{"formula": "Ni2PtIrSi4", "sg": "#6", "case": "(100) biaxial strain, ε = +2.4%", "xc": "LAK", "density of states within about 0.2 eV of the Fermi level [states/eV per atom]": 0.307}
{"formula": "ordered IrPtGe0.5Si1.5", "sg": "#6", "case": "(001) biaxial strain, ε = -1%", "xc": "r2SCAN", "density of states within about 0.2 eV of the Fermi level [states/eV per atom]": 0.135, "energy relative to the unstrained cell [meV/atom]": 3.450, "mean in-plane stress, positive in tension [GPa]": -3.683}
{"formula": "cubic Laves phase Ni2La", "case": "(001) biaxial strain, ε = -1.5%", "xc": "PBE", "density of states within about 0.2 eV of the Fermi level [states/eV per atom]": 0.584, "energy relative to the unstrained cell [meV/atom]": 2.536, "mean in-plane stress, positive in tension [GPa]": -1.810}
{"formula": "TaGeSi", "sg": "#153", "xc": "PBE", "density of states within about 0.2 eV of the Fermi level [states/eV per atom]": 0.364}
{"formula": "rock-salt SnP", "sg": "#225", "case": "uniaxial [001] strain of -3%", "xc": "vdW-DF2", "density of states within about 0.2 eV of the Fermi level [states/eV per atom]": 0.402, "uniaxial stress, positive in tension [GPa]": -3.210}
{"formula": "SnHfS4", "sg": "#65", "xc": "rev-vdW-DF2", "density of states within about 0.2 eV of the Fermi level [states/eV per atom]": 0.073}
{"formula": "CrAuS2", "sg": "#164", "xc": "PBE", "remark": "doubtful", "density of states within about 0.2 eV of the Fermi level [states/eV per atom]": 0.125, "spin polarisation near the Fermi level [%]": 65.84}
{"formula": "Ni3Pt3CoFe", "sg": "#25", "xc": "PBE", "density of states within about 0.2 eV of the Fermi level [states/eV per atom]": 1.203, "spin polarisation near the Fermi level [%]": -69.10, "largest spin moment on one atom [μB]": 3.051}
{"formula": "PdTe2", "sg": "#164", "xc": "vdW-DF2", "density of states within about 0.2 eV of the Fermi level [states/eV per atom]": 0.594, "mean Fermi velocity [10⁵ m/s]": 5.385}
{"formula": "MoNbN2", "sg": "#187", "case": "at a pressure of 2.5 GPa", "xc": "PBEsol", "density of states within about 0.2 eV of the Fermi level [states/eV per atom]": 0.433, "mean Fermi velocity [10⁵ m/s]": 5.028}
{"formula": "Ba2TiTaO6", "sg": "P4/mmm", "xc": "RPBE", "density of states within about 0.2 eV of the Fermi level [states/eV per atom]": 0.237}
{"formula": "CrVLu2O6", "sg": "#123", "case": "lattice fixed to that of Pr2VCrO6", "xc": "TPSS", "density of states within about 0.2 eV of the Fermi level [states/eV per atom]": 0.296, "spin polarisation near the Fermi level [%]": 70.63, "largest spin moment on one atom [μB]": 2.665}
{"formula": "ScSbSe2Te", "sg": "R3m", "xc": "PBE+D3(BJ)", "remark": "doubtful", "density of states within about 0.2 eV of the Fermi level [states/eV per atom]": 0.113}
{"formula": "rock-salt YS", "sg": "Fm-3m", "case": "at 0.5 GPa", "xc": "PBE", "density of states within about 0.2 eV of the Fermi level [states/eV per atom]": 0.457, "mean Fermi velocity [10⁵ m/s]": 8.685}
{"formula": "rutile-type CrO2", "case": "[001] axis strained by +1.5%, remaining dimensions unchanged", "xc": "LDA", "density of states within about 0.2 eV of the Fermi level [states/eV per atom]": 0.244, "spin polarisation near the Fermi level [%]": 99.75, "largest spin moment on one atom [μB]": 1.970}
{"formula": "PbGe", "sg": "#216", "xc": "PBE", "density of states within about 0.2 eV of the Fermi level [states/eV per atom]": 0.196, "mean Fermi velocity [10⁵ m/s]": 7.947}